Calculated properties

Within rSCAN, the (100) surface of Ga3Al2As5 (space group Imm2) (8.1 Å film) is found to have an electron affinity of 4.0 eV.
A (112̄0)-oriented surface of LiAlS₂ (lithium aluminum disulfide) (space group #160) (5.7-Å-thick slab) was studied in PBE+D3(BJ), where its electron affinity equals 4.2 eV.